First-principles data

CuAl₂ in I4/mcm, bound Br–vacancy pair, with the vacancy on the Al site, by r²SCAN (remark: not checked against measurements; the small cell strains the interstitial, raising its energy) => log10 of the vacancy concentration per host atom required to trap 50% of the Br at 100 °C -28.5, log10 of the vacancy concentration per host atom required to trap 50% of the Br at 400 °C -16.3, log10 of the vacancy concentration per host atom required to trap 50% of the Br at 800 °C -10.6